First-principles data

Within r²SCAN, alpha-Bi$_2$O$_3$ (P2$_1$/c) (+1.5% biaxial strain in the (010) plane) is found to have a harmonic mean of the directional hole effective masses of 1.193 m0, an energy difference ΔE with respect to the unstrained lattice of 2.754 meV/atom and a mean in-plane stress (negative in compression) of 1.927 GPa.
Within r²SCAN, Ge1 Hf1 O4 (P312) (remark: doubtful) is found to have a harmonic mean of the directional hole effective masses of 2.847 m0.
Ca1 O6 Sn2 Sr1 (P4/mmm) was studied in GGA-PBE (remark: doubtful), where its harmonic mean of the directional hole effective masses equals 1.041 m0.
La1 Rb1 S2 (R-3m) was studied in GGA-PBE, where its harmonic mean of the directional hole effective masses equals 0.778 m0.
Within PW91, Pb4 S1 Se3 (I4/mmm) (remark: doubtful: the gap is so narrow that the bands may be inverted) is found to have a harmonic mean of the directional hole effective masses of 0.096 m0.
As3 Ga5 P2 (I-4m2) (-0.8% biaxial strain in the (001) plane) was studied in LDA, where its harmonic mean of the directional hole effective masses equals 0.138 m0, its energy difference ΔE with respect to the unstrained lattice equals 1.261 meV/atom and its mean in-plane stress (negative in compression) equals -1.106 GPa.
Mg7 S6 Se1 (Imm2) was studied in LAK, where its harmonic mean of the directional hole effective masses equals 0.913 m0.
La1 O6 Sc2 Y1 (P-3m1) (+1% biaxial strain in the (10-10) plane) was studied in LDA, where its harmonic mean of the directional hole effective masses equals 1.500 m0.
Within LDA (VWN), a two-dimensional structure of Pb2 S1 Se1 (+0.5% biaxial strain in its plane) (remark: doubtful) is found to have a harmonic mean of the directional hole effective masses of 0.171 m0.
Within r²SCAN, AlPO4 (I-4) (-2.25% biaxial strain in the (001) plane, other dimensions held) (remark: doubtful) is found to have a harmonic mean of the directional hole effective masses of 6.290 m0.
Within rev-vdW-DF2, Ge4 S1 Se3 (Cc) is found to have a harmonic mean of the directional hole effective masses of 0.510 m0 and a relative energy E$_{rel}$ (reference: Pm ordering) of -0.480 meV/atom.
Bi3 Sb1 Se1 Te5 (Cm) was studied in GGA-PBE, where its harmonic mean of the directional hole effective masses equals 0.247 m0.
Within WC, Ga1 In1 O3 (R3c) (+1.5% biaxial strain in the (0001) plane) is found to have a harmonic mean of the directional hole effective masses of 1.562 m0, an energy difference ΔE with respect to the unstrained lattice of 5.829 meV/atom and a mean in-plane stress (negative in compression) of 5.449 GPa.
Within GGA-PBE, anti-Ruddlesden-Popper Sr$_4$P$_2$O (I4/mmm) (+1.5% biaxial strain in the (001) plane) is found to have a harmonic mean of the directional hole effective masses of 0.567 m0, an energy difference ΔE with respect to the unstrained lattice of 3.961 meV/atom and a mean in-plane stress (negative in compression) of 1.584 GPa.
Within SCAN, chalcopyrite MgSiP$_2$ (I-42d) is found to have a harmonic mean of the directional hole effective masses of 0.367 m0.
Ge1 O4 Si1 (I4$_1$md) (+1% uniaxial strain along [110]) was studied in revPBE+D3(BJ), where its harmonic mean of the directional hole effective masses equals 1.363 m0.